First-principles data

* monoclinic MgSbTe2I [C2/m]: DFT (PBEsol) hole mass (harmonic mean over directions) 0.454 m_e
* tetragonal SiSeS [P4/mbm]: HISS+SOC calculated band gap 0.0 eV
* MgNi6Ga [P4/mmm]: PBEsol+DMFT largest lasting moment of a d shell in the paramagnet 0.229 μB, largest instantaneous moment of a d shell 1.014 μB, mass enhancement of the quasiparticles 1.857
* Al5As2Sb3 [R-3m]: PET-OMAD-S (machine-learned potential) volume 21 Å³ per atom
* rock-salt AlN, uniaxial [001] strain of -1.5%: WC electron effective mass 0.40 electron masses
* Hf2Ni2AlAs [I-42d], -1% uniaxial strain along [001]: DFT (r2SCAN) volume 17 Å³ per atom
* orthorhombic Au2AlF5 [Immm]: DFT (PBEsol) calculated band gap 0.0 eV
* hexagonal ZrRuSi [P-62m]: DFT (PBEsol) refractive index at 193 nm 1.973, extinction coefficient at 193 nm 1.846
* monoclinic WNbSSe3 [C2/m]: rev-vdW-DF2 formation energy -0.8 eV per atom
* MnNiZn6 [I4/mmm], at 12 GPa: OFR2 density of states within about 0.4 eV of the Fermi level 0.342 states/eV per atom, largest spin moment on one atom 2.474 μB
* trigonal Mg3S2Te [P-3m1]: GW (G0W0 from HSE06) calculated band gap 1.4 eV
* HfNiGa [P-62m], +1% uniaxial strain along [0001]: SCAN density of states within about 0.2 eV of the Fermi level 0.309 states/eV per atom